DFT results

According to MS-B86bl, tetragonal Cu3AuZn4 (#123) (remark: doubtful: it includes the strain energy of another functional's geometry) has an enthalpy of formation of -0.1 eV/atom.
At the LDA level, monoclinic CdMg2S2O (#8) shows an enthalpy of formation of -1.4 eV/atom.
According to MACE-MPA-0 (machine-learned potential), tetragonal HfRuIr6 (#123) has an enthalpy of formation of -0.4 eV/atom.
At the TPSS level, HfZrMoPd (P4mm) shows an enthalpy of formation of -0.4 eV/atom.
At the rVV10 level, tetragonal Mn5SbTe2 (#139) shows an enthalpy of formation of 0.1 eV/atom.
According to GGA-PBEsol, tetragonal Zr4Ta4ZnAu3 (#107) has an enthalpy of formation of -0.3 eV/atom.
At the HSE06 level, rhombohedral Ir2NiAu2 (#166) shows an enthalpy of formation of 0.2 eV/atom.
At the GGA-PBEsol level, orthorhombic Sc3Ir2Ni (#65) shows an enthalpy of formation of -0.8 eV/atom.